the Ag5In4 (001) surface (P-1, #2) (8.8 Å film) was studied in DFT-r2SCAN, where its surface formation energy equals 0.70 J/m².
Scandium-site lead (next to 5 Bi and 1 Sb) in Bi3SbSc4 (P2/c, #13) (6.25% Pb) was studied in DFT-r2SCAN, where its a equals 7.379 angstrom, its lattice constant b equals 8.526 angstrom, its length of lattice vector c equals 7.367 angstrom, its ⟨dNN⟩ (dopant site, 6-fold coordination) equals 3.143 angstrom and its relative change in mean atomic volume equals 2.178 %.